DFT results

Crystal; Case; Functional; Remark; Result
reaction Rh(EtCp)* + O* → Rh(cyclo[C(CHCH3)CHCHCHCH])* + OH* on Rh(111); -; optB88-vdW//rev-vdW-DF2; this method puts whole depositions too far uphill; reaction energy with each species adsorbed separately 0.18 eV
the reaction Mo(cyclo[CCHCHCHCH])* → Mo* + cyclo[CCHCHCHCH]* on Si-terminated Mo3Si(110); -; optB88-vdW//rev-vdW-DF2; this method puts whole depositions too far uphill; reaction energy with each species adsorbed separately 1.55 eV
the reaction NH2N* → NHN* + H* on W(110); -; rev-vdW-DF2; not checked against measurements; reaction energy with each species adsorbed separately -0.64 eV
amorphous SiO2 with 4.1 OH per nm², carrying the product of O-H* + Mo(C6H6)2 → O-Mo(C6H6)(C6H6·H)*; reaction Mo(C6H6)(C6H6·H)* + H2 → Mo(C6H6·H)(H2)* + C6H6 (with further changes of bonds, with the co-reactant's H-H bond parted), 1.45 nm² cell; ωB97M-V//r2SCAN+rVV10; "not checked against measurements; one patch of a glass that a learned potential made; other bonds change too; the precursor's own reaction is doubtful; the slab has a lower form"; energy of the separated products relative to the separated reactants 0.99 eV
clean, unfunctionalized surface of amorphous HfO2; reaction MoO2Cl2 → MoO2Cl* + Cl*, 1.19 nm² cell; ωB97M-V//r2SCAN+rVV10; "not checked against measurements; one patch of a glass that a learned potential made; the path is probably at a poor site"; reaction energy with the products still adsorbed, referenced to the separated reactants -2.92 eV
a-Ta2O5 (4.7 OH/nm²); "reaction [C2H5O]* + Ru(EtCp)2 → EtCp* + [C2H5O]Ru(EtCp) (Ru(EtCp)2 = bis(ethylcyclopentadienyl)ruthenium) at a full inhibitor layer of ethanol (bound by EtOH + OH* → C2H5O* + H2O; 4.7 per nm²), less one molecule per cell,, 1.27 nm² cell"; HSE06-D3(BJ)//r2SCAN+rVV10; "not checked against measurements; one patch of a glass that a learned potential made; the slab has a lower form"; energy of the separated products relative to the separated reactants 2.63 eV
reaction Al(EtCp)I2* → AlI2* + (EtCp)* on Al/Co-terminated CoAl(110); -; optB88-vdW//rev-vdW-DF2; "this method puts whole depositions too far uphill; a bond is so stretched that an adsorbate may be little more than its pieces"; reaction energy with each species adsorbed separately 0.12 eV
SiO* + * → O* + Si* on Mo(111), with * a surface site; -; optB88-vdW//rev-vdW-DF2; not checked against measurements; reaction energy with each species adsorbed separately -0.37 eV
O abstraction from adsorbed cyclo[CH(O)CHCHCHCH] by the Ir(111) surface to form Cp(ads) and O(ads); -; optB88-vdW//rev-vdW-DF2; not checked against measurements; reaction energy with each species adsorbed separately -0.40 eV
clean Si(001)-2×1 whose outermost atomic layer is Ge; reaction P (adatom) + Ge (top layer) → P (top layer) + Ge (adatom) (an adatom's exchange into the top layer), 2.36 nm² cell; r2SCAN+rVV10; not checked against measurements; reaction energy (ΔE_rxn) -0.30 eV
the reaction CuI* + SiH3* → Cu* + SiH3I* on Cu(111); -; optB88-vdW//rev-vdW-DF2; this method puts whole depositions too far uphill; reaction energy with each species adsorbed separately 1.05 eV
otherwise H-terminated Si(110); reaction AlCl3(g) → AlCl2* + Cl* (dissociative adsorption) at two bonded surface atoms (bare Si and bare Si), 1.25 nm² cell; HSE06-D3(BJ)//r2SCAN+rVV10; not checked against measurements; reaction energy from separated reactants to product -2.32 eV